Calculated properties

When trigonal HfMoN2 in P-3m1 (+2.25% uniaxial strain along [1-100], other dimensions held) is calculated with DFT-PBEsol (remark: doubtful), the average Fermi velocity is 3.522 10⁵ m/s.
We ran WC on cubic CoMn in Pm-3m (remark: doubtful) and found that its average Fermi velocity is 2.964 10⁵ m/s.
When Sb in Pm-3m (at 4 GPa) is calculated with DFT (LDA), the average Fermi velocity is 16.59 10⁵ m/s.
When rhombohedral InBSb2 in R3m is calculated with DFT-PBEsol (remark: doubtful), the average Fermi velocity is 4.688 10⁵ m/s.
We ran DFT-PBE on tetragonal Ti2PtCo in P4/mmm (remark: doubtful) and found that its average Fermi velocity is 3.038 10⁵ m/s.
We ran revPBE on δ-TaN in Fm-3m and found that its average Fermi velocity is 10.22 10⁵ m/s.
We ran DFT-PBE on cubic AgSn2 in Fm-3m (remark: doubtful) and found that its average Fermi velocity is 10.54 10⁵ m/s.
We ran r2SCAN+rVV10 on L11 NiCu in R-3m (at 1.5 GPa) and found that its average Fermi velocity is 4.001 10⁵ m/s and its largest local magnetic moment (spin contribution) is 0.277 μB.